Simulation summary

crystal	case	method	remark	ΔEr for forming the adsorbed products from the non-interacting reactants [eV]
clean ruthenium (0001) surface	reaction [C5H14NSi]* + Hf(MeCp)2Me(OMe) → Me* + [C5H14NSi]Hf(MeCp)2(OMe)* (Hf(MeCp)2Me(OMe) = methoxo(methyl)bis(methylcyclopentadienyl)hafnium) at a full inhibitor layer of (dimethylamino)trimethylsilane (bound by SiMe3(NMe2) → SiC5H14N* + ½ H2; 1.9 per nm²), in-plane cell area 1.57 nm²	r²SCAN+rVV10	not checked against measurements	0.37